DFT results

intermetallic NiHg (210) surface [Pm-3m], another cut, no spin | DFT-PBE (remark: perhaps lowered by a distortion) | surface energy γ: 0.81 J/m2
AcRh3B [Pm-3m], (110) surface | r2SCAN+rVV10 | surface energy γ: 1.96 J/m2
LiAlSi2N4 (101) surface [I-4] | DFT-r2SCAN (remark: may be polar) | surface energy γ: 2.68 J/m2
LaPtGe [I41md], (112) surface | DFT-PBE | surface energy γ: 0.89 J/m2